Calculated properties

DFT-LDA predicts that hexagonal SrZnOTe [P6₃mc] has a conduction-band effective mass of 0.17 m₀.

WC gives Lu4SiGe3O14 [R-3m] a conduction-band effective mass of 0.33 m₀.

PBEsol+U predicts that tetragonal Cs₂MoOBr₅ [I4mm] (remark: doubtful) has a conduction-band effective mass of 3.89 m₀.

BLYP gives trigonal AgTlGeCl₆ [P312] a conduction-band effective mass of 1.54 m₀.

DFT (r2SCAN) gives orthorhombic Sr₂CaMgO₄ [Cmmm] a conduction-band effective mass of 0.36 m₀.

PBEsol+D3(BJ)+U gives tetragonal CuAgCdSnS₄ [I-4] a conduction-band effective mass of 0.07 m₀.

DFT (r2SCAN) gives tetragonal TiPtO₄ [I4₁md] a conduction-band effective mass of 0.96 m₀.

TASK gives hexagonal CsLuO₂ [P6₃/mmc] a conduction-band effective mass of 0.44 m₀.